Simulation summary

1. SiO2 (amorphous, free surface OH: 1.4 nm⁻²), etch step (*O)3Si(OH) + HF(g) + NH3(g) → (*O)3SiF + H2O(g) + NH3(g) (HF replacing OH, with NH3 as the proton's relay), at the Si that starts bonded to O at 1.62, O at 1.64, O at 1.64 and O at 1.66 Å, whose 1.62 Å bond breaks, 1.45 nm² cell: r²SCAN+rVV10 (remark: one patch of a glass that a learned potential made; one site of one small amorphous model; the surface is metastable, as it has a lower form) zero-point correction to the co-adsorption energy of both molecules before reaction 0.26 eV